Calculated properties

LDA predicts that Se_{I} (site 3 of 4) in I (C2, #5) (substituted fraction x = 1/24) has a net magnetic moment of the simulation cell (spin only) of 1 μB and a largest local magnetic moment (spin contribution) of 0.437 μB.
sX-LDA predicts that Sn2PdMg2 (I41/amd, #141) has a density of states within about 0.2 eV of the Fermi energy of 0.251 states/eV per atom.